Calculated properties

compound; space group; system; theory; remark; result
rhombohedral Lu6MoO12; -; -2% uniaxial strain parallel to [0001]; HSE; -; theoretical energy band gap 3.34 eV
BaCoBi2; Cmcm; -; PET-OMat-S (machine-learned potential); without LO-TO splitting; highest-frequency Γ mode without LO–TO splitting 197 cm⁻¹
Cu3InO6; Cmmm, no. 65; -; PBEsol+D3(BJ); -; theoretical energy band gap 0.00 eV
PdCo3Ni3; R3m; -; r²SCAN; -; volume per atom 11.4 Å³/atom
C8H8ClNO6; P-1; -; HSE06+D3; -; theoretical energy band gap 3.72 eV
Pd8SbP2; C2/m, no. 12; (100) biaxial strain, ε = -1.5%; HSE; -; theoretical energy band gap 0.00 eV
Cu2CoTiSe4; I-42m, no. 121; -; LDA; doubtful: it includes the strain energy of another functional's geometry; formation enthalpy -0.22 eV per atom
SnP2O6F2; P-3, no. 147; -; r2SCAN+D3(BJ); -; formation enthalpy -2.45 eV per atom
MgLa2NbO6; R-3, no. 148; -; GGA-PBEsol; -; theoretical energy band gap 0.00 eV
Ag3AsS3Te; R3m, no. 160; -; PET-MAD-S 1.6 (machine-learned potential); doubtful: it relaxed to a cell whose proportions differ from the given one's by over 8%; bulk modulus K 12 GPa
CrMoFe2As4; Pm, no. 6; -; HSE; -; formation enthalpy -0.21 eV per atom
KLa2MnO5; Immm, no. 71; spin spiral, turn angle 120°; r²SCAN; -; "electronic density of states near the Fermi level (within about 0.4 eV) 0.236 states/eV per atom; maximum local spin moment 3.316 Bohr magnetons; ΔE vs. the calculation with initially parallel spins 137.6 meV per Mn atom"